Simulation summary

1. PhEt-covered molybdenum (321) surface, 1.67 nm² cell, PhEt: ethylbenzene: optB88-vdW//rev-vdW-DF2 (remark: not checked against measurements; a forced packing, past saturation) mean adsorption energy (per adsorbate, negative for favorable adsorption) at a surface density of 3.0 nm⁻² -1.51 eV
2. a 6-atom Ti cluster on bare TiN(111), ending in Ti, lowest form found, unreacted with the surface: RPBE (remark: the same calculation in r2SCAN+rVV10 missed its lab check; a larger cell may hold a lower, longer shape; the slab's magnetism may be an artefact) E<sub>f</sub>/atom, referenced to the bulk metal 0.27 eV, cohesive energy per atom of the adsorbed cluster, including its bonding to the surface, vs. free atoms (positive = bound) 4.55 eV, E<sub>frag</sub> (4 + 2 atoms, fragments adsorbed) 0.66 eV, E<sub>frag</sub> (3 + 3 atoms, fragments adsorbed) 0.51 eV
3. AcBbA BcCaB-stacked α-In<sub>2</sub>Se<sub>3</sub> bilayer with the fourfold-coordinated sides facing inward, stacking read from the bottom up, capitals denote anions, perpendicular displacement field D/ε0, positive from bottom to top, ions clamped: DFT-LDA (remark: not checked against measurements) computed band-gap energy at 2 V/nm 0.342 eV
4. ZrO<sub>2</sub> + 3.12 at.% Ca (cation basis), orthorhombic Pbca, antipolar, with 1.56% of O sites empty to balance the dopant charge, lattice-matched to the polar phase's (001) plane under 0% biaxial strain, own minimum-energy orientation, cation disorder from a single Zr<sub>31</sub>CaO<sub>63</sub> SQS: r2SCAN+rVV10 unit-cell volume per cation site 34.00 Å^3, σ<sub>∥</sub> (mean in-plane stress, tensile positive) 1.5 GPa